- hydrogen interstitial defect in a-Ga-Zn-O, Ga/Zn = 2/1, 168-atom sample no. 1: DD-PBE0 + transition-state theory with r2SCAN prefactors (remark: a learned potential made the glass; the activation energy is too high, to judge by measurements) log10 of the defect's diffusivity in cm²/s (charge +1, at 100 °C) -17.5, log10 of the defect's diffusivity in cm²/s (charge +1, at 200 °C) -13.8, log10 of the defect's diffusivity in cm²/s (charge +1, at 300 °C) -11.5, log10 of the defect's diffusivity in cm²/s (charge +1, at 400 °C) -9.9
- acid hydrolysis of the Ge–O bond in the GeO2 cluster model Ge(OH)3-OGe(OH)3 by aqueous H3O⁺, no further explicit waters, etchant at 1 mol/L, associative path: ωB97M-V/C-PCM//B3LYP-D4 (remark: this method missed its lab check; the change with temperature is unreliable; with so few waters the barrier may be far off) log10 of the Eyring rate per bond in s⁻¹ (80 °C, 1 mol/L of etchant) 5.8, log10 of the Eyring rate per bond in s⁻¹ (160 °C, 1 mol/L of etchant) 7.1
- the reaction MoO2Cl2* → MoO2Cl* + Cl* on Mo(110) precovered with 7.1 CO per nm², 1.12 nm² cell: RPBE//rev-vdW-DF2 energy of the transition state relative to the gas-phase reactant -1.06 eV, energy of the transition state less that on the clean surface, both relative to the gas 1.33 eV
- isolated W(ads) on biaxially strained Au(111) (ε = −3%, compressive): r2SCAN+rVV10 (remark: this method missed its lab check on metal adatoms; a lower site may have been missed; the adatom is metastable, as it's lower once it enters or rearranges the surface) adsorption energy from the free atom (negative if bound) -3.130 eV
- rhombohedral LaAlO3, cobalt-for-aluminum substitution, net spin 1 μB at charge +1 and 0 μB at charge 0: HISS (remark: such barriers missed their lab check, and real ones can be far lower) classical capture barrier from the configuration-coordinate curves (hole capture at charge 0) 0.02 eV, Marcus capture barrier (hole capture at charge 0) 0.02 eV
- adsorbate-free monoclinic HfO2(-111), one impact of a neutral 25 eV F atom, incident along the normal, on a line that passes 0.80 Å from O 1.2 Å below the top and 1.59 Å from Hf 1.2 Å below the top, slab at 0 K: r2SCAN molecular dynamics (remark: not checked against measurements; one trajectory, not a mean) relaxed depth of the F that stays (below the host's highest atom, negative above it) 2.5 Å, number of the slab's bonds left broken (between the atoms that remain, after relaxing) 3, number of new bonds in the slab (between the atoms that remain, after relaxing) 2
- w-AlN, gallium-scandium pair (Ga_{Al}–Sc_{Al}), charge 0, atom: Ga with 4 N at 1.93 to 1.95 Å, part of the defect: PBEsol ΔSCF on r2SCAN geometries (remark: such values missed their lab check, which had only other elements) core-level Ga 2p binding-energy shift (relative to Ga on Al's site at charge 0) -0.01 eV
- NH3-promoted hydrolytic cleavage of the Si–N bond of Si(OSiH3)2(NH2)-NHSiH3 (a cluster representing silicon oxynitride) in water, 3 further explicit waters, etchant at 1 mol/L, associative path: r2SCAN-D4/SMD//B3LYP-D4 (remark: this method missed its lab check) Gibbs energy of the reactant complex relative to the separated reactants (25 °C) 22.8 kJ/mol, Gibbs energy of the first transition state relative to the separated reactants (Si-O forms and H transfer, 25 °C) 36.2 kJ/mol, Gibbs energy of the first intermediate relative to the separated reactants (adduct, 25 °C) 33.0 kJ/mol, Gibbs energy of the second transition state relative to the separated reactants (H transfer, 25 °C) 33.1 kJ/mol, Gibbs energy of the second intermediate relative to the separated reactants (adduct, 25 °C) -6.9 kJ/mol, Gibbs energy of the third intermediate relative to the separated reactants (adduct, 25 °C) 4.9 kJ/mol
- the reaction Ir(MeCp)(chd)* + O* → Ir(cyclo[CH2CHCHCHCHCH])(MeCp)* + OH* on Ir(211) precovered with 7.7 O per nm², 1.82 nm² cell, chd: 1,3-cyclohexadiene: rev-vdW-DF2 (remark: this method missed its lab check on clean surfaces' barriers; an adsorbate's ring lies on the surface, and has nearly left its metal; an adsorbed state may be short-lived; the barrier may be far too high, as the path may not begin at the reactant's lowest pose) activation barrier from the separately adsorbed reactants 1.40 eV
- hexagonal La2O3 (P-3m1), Al on La's site next to a vacancy of O, charge +1, spin 1/2, on the O site with 6 La at a mean 2.73 Å, about Cs symmetry, nucleus: La with 7 O at 2.32 to 2.73 Å, 7.43 Å from the atom with the most spin, mean of 2 alike: HSE06 hybrid DFT net spin on the atom (in its Voronoi cell) 0.001 electrons
- removal of one chlorine atom from an isolated BCl2(NiPr2) molecule to leave BCl(NiPr2): r2SCAN-D4//ωB97X-D3(BJ) (remark: not checked against measurements) bond dissociation energy at 0 K 4.88 eV
- Si2N2O (Cmc21), Bi on Si's site, charge 0, spin 1/2, about C1 symmetry, nucleus: Bi with 1 O at 2.10 Å and 3 N at 2.10 to 2.12 Å, part of the defect, 2.1 Å from the atom with the most spin: PBEsol on HSE06 geometries net spin on the atom (in its Voronoi cell) 0.210 electrons